Computed values

crystal & symmetry & functional & computed direct–fundamental bandgap difference (optimally tuned hybrid functional) [eV] \\
\hline
As$_{2}$TeSe$_{2}$ & C2/m, #12 & an optimally tuned hybrid (PBE-based, with a spin-orbit correction) & 0.11 \\